Calculated properties

We ran DFT-r2SCAN on tetragonal TiIr2Pt [P4/mmm] and found that its mean Ti Bader volume is 8.4 Å3, its mean Ir Bader volume is 16.5 Å3 and its mean Pt Bader volume is 16.5 Å3.
When orthorhombic La6Mg5Ga [Cmmm] is calculated with DFT-r2SCAN, the mean La Bader volume is 31.2 Å3, the mean Mg Bader volume is 28.9 Å3 and the mean Ga Bader volume is 35.1 Å3.
We ran DFT-r2SCAN on Y5Sb3F [P63/mcm] and found that its mean Y Bader volume is 17.7 Å3, its mean Sb Bader volume is 38.1 Å3 and its mean F Bader volume is 14.9 Å3.
When monoclinic Na3TlTh2Te6 [C2/m] is calculated with r²SCAN+rVV10, the mean Na Bader volume is 10.6 Å3, the mean Tl Bader volume is 31.1 Å3, the mean Th Bader volume is 24.4 Å3 and the mean Te Bader volume is 49.5 Å3.
When Ag14InAl [Amm2] is calculated with DFT-r2SCAN, the mean Ag Bader volume is 17.7 Å3, the mean In Bader volume is 18.5 Å3 and the mean Al Bader volume is 13.1 Å3.
When orthorhombic CaCu3Al2 [Cmcm] is calculated with DFT-r2SCAN, the mean Ca Bader volume is 14.8 Å3, the mean Cu Bader volume is 22.2 Å3 and the mean Al Bader volume is 10.3 Å3.
When rhombohedral Mg4Au2Ga [R-3m] is calculated with DFT-r2SCAN, the mean Mg Bader volume is 6.8 Å3, the mean Au Bader volume is 41.7 Å3 and the mean Ga Bader volume is 25.4 Å3.
We ran DFT-r2SCAN on Sr2Ni6B [Fm-3m] and found that its mean Sr Bader volume is 14.7 Å3, its mean Ni Bader volume is 14.4 Å3 and its mean B Bader volume is 9.3 Å3.
We ran DFT-r2SCAN on orthorhombic Rh5PdZn6 [Cmmm] and found that its mean Rh Bader volume is 16.3 Å3, its mean Pd Bader volume is 16.1 Å3 and its mean Zn Bader volume is 10.5 Å3.
We ran DFT-r2SCAN on monoclinic IrSe2F [C2/m] and found that its mean Ir Bader volume is 16.5 Å3, its mean Se Bader volume is 22.9 Å3 and its mean F Bader volume is 12.9 Å3.
When Ta2Te3 [C2/m] is calculated with r²SCAN+rVV10, the mean Ta Bader volume is 16.2 Å3 and the mean Te Bader volume is 33.3 Å3.
When tetragonal TiFe3Rh4 [P4/mmm] is calculated with DFT-r2SCAN, the mean Ti Bader volume is 8.9 Å3, the mean Fe Bader volume is 10.6 Å3 and the mean Rh Bader volume is 17.2 Å3.
When LaCoNi2Ga4 [R-3m] is calculated with DFT-r2SCAN, the mean La Bader volume is 23.8 Å3, the mean Co Bader volume is 11.9 Å3, the mean Ni Bader volume is 14.8 Å3 and the mean Ga Bader volume is 15.8 Å3.
We ran DFT-r2SCAN on hexagonal EuPdIn [P-62m] and found that its mean Eu Bader volume is 20.2 Å3, its mean Pd Bader volume is 25.8 Å3 and its mean In Bader volume is 24.7 Å3.
When monoclinic RbRhNpS3 [P2_1/m] is calculated with r²SCAN+rVV10, the mean Rb Bader volume is 27.0 Å3, the mean Rh Bader volume is 17.8 Å3, the mean Np Bader volume is 19.4 Å3 and the mean S Bader volume is 28.8 Å3.
When tetragonal USbSe [P4/nmm] is calculated with r²SCAN+rVV10, the mean U Bader volume is 21.9 Å3, the mean Sb Bader volume is 27.2 Å3 and the mean Se Bader volume is 28.7 Å3.
We ran r²SCAN+rVV10 on monoclinic KBSe4 [C2/c] and found that its mean K Bader volume is 22.6 Å3, its mean B Bader volume is 6.3 Å3 and its mean Se Bader volume is 33.1 Å3.
We ran DFT-r2SCAN on tetragonal Mg2CuIn [I4/mmm] and found that its mean Mg Bader volume is 6.8 Å3, its mean Cu Bader volume is 25.6 Å3 and its mean In Bader volume is 35.6 Å3.
When monoclinic Sr2PtRuO6 [C2/m] is calculated with DFT-r2SCAN, the mean Sr Bader volume is 15.3 Å3, the mean Pt Bader volume is 12.7 Å3, the mean Ru Bader volume is 10.4 Å3 and the mean O Bader volume is 11.7 Å3.
When ScTi5Zn6 [C2/m] is calculated with DFT-r2SCAN, the mean Sc Bader volume is 11.4 Å3, the mean Ti Bader volume is 12.5 Å3 and the mean Zn Bader volume is 19.5 Å3.
When monoclinic Ti2Nb3Si4 [P2_1/c] is calculated with DFT-r2SCAN, the mean Ti Bader volume is 11.3 Å3, the mean Nb Bader volume is 14.7 Å3 and the mean Si Bader volume is 18.7 Å3.
We ran DFT-r2SCAN on rhombohedral K3Na3ZnF8 [R-3m] and found that its mean K Bader volume is 18.3 Å3, its mean Na Bader volume is 8.4 Å3, its mean Zn Bader volume is 8.8 Å3 and its mean F Bader volume is 16.6 Å3.
When monoclinic Cd4SiSe6 [Cc] is calculated with r²SCAN+rVV10, the mean Cd Bader volume is 20.6 Å3, the mean Si Bader volume is 7.7 Å3 and the mean Se Bader volume is 32.7 Å3.
When orthorhombic YRhPt [Imma] is calculated with DFT-r2SCAN, the mean Y Bader volume is 14.6 Å3, the mean Rh Bader volume is 18.7 Å3 and the mean Pt Bader volume is 21.0 Å3.